DFT results

r2SCAN predicts that ordered In₂Si₀.₇₅Ge₀.₂₅O (space group C2, no. 5) has a ρ of 5.526 g/cc, a mean NN distance of 2.338 angstrom, a unit-cell edge length a of 7.714 angstrom, a unit-cell edge length b of 11.51 angstrom, a c-axis lattice parameter of 7.713 angstrom and a conventional-cell β of 90.01 degrees. HSE06 gives ordered Sr₂SnSb₁.₅P₀.₅ (space group Cm, no. 8) a ρ of 4.908 g/cc, a mean NN distance of 2.984 angstrom, a unit-cell edge length a of 21.21 angstrom, a unit-cell edge length b of 4.413 angstrom, a c-axis lattice parameter of 7.115 angstrom and a conventional-cell β of 90.24 degrees. r2SCAN gives AgGe₂AsP₂ (space group Cc, no. 9) a ρ of 4.958 g/cc, a mean NN distance of 2.379 angstrom, a unit-cell edge length a of 6.833 angstrom, a unit-cell edge length b of 11.92 angstrom, a c-axis lattice parameter of 6.742 angstrom and a conventional-cell β of 108.0 degrees. PBEsol gives Ni₂Pt₉Cu₃W₂ (space group Fmm2, no. 42) a ρ of 18.18 g/cc, a mean NN distance of 2.654 angstrom, a unit-cell edge length a of 7.600 angstrom, a unit-cell edge length b of 7.688 angstrom, a c-axis lattice parameter of 15.20 angstrom and an average distance from Pt to its 12 nearest neighbors of 2.700 angstrom. PBEsol gives Ni₃Fe₅B₄ (space group Amm2, no. 38) a ρ of 8.036 g/cc, a mean NN distance of 2.109 angstrom, a unit-cell edge length a of 7.057 angstrom, a unit-cell edge length b of 4.168 angstrom, a c-axis lattice parameter of 7.004 angstrom and an average distance from Fe to its 15 nearest neighbors of 2.450 angstrom. r2SCAN predicts that Ag₃Pt₂ScHf₂ (space group Amm2, no. 38) has a ρ of 12.26 g/cc, a mean NN distance of 2.770 angstrom, a unit-cell edge length a of 3.260 angstrom, a unit-cell edge length b of 12.70 angstrom, a c-axis lattice parameter of 7.302 angstrom and an average distance from Sc to its 12 nearest neighbors of 3.012 angstrom. r2SCAN predicts that ordered Mg₁.₅Zn₁.₅Se₂O (space group R32, no. 155) has a ρ of 4.369 g/cc, a mean NN distance of 2.266 angstrom, a unit-cell edge length a of 7.251 angstrom, a c-axis lattice parameter of 15.45 angstrom, an average distance from O to its 5 nearest neighbors of 2.325 angstrom and an average distance from Se to its 5 nearest neighbors of 2.582 angstrom. PBEsol gives ordered Li₂SiSe₀.₅S₂.₅ (space group Cm, no. 8) a ρ of 2.257 g/cc, a mean NN distance of 2.217 angstrom, a unit-cell edge length a of 6.781 angstrom, a unit-cell edge length b of 11.56 angstrom, a c-axis lattice parameter of 6.068 angstrom and a conventional-cell β of 91.12 degrees.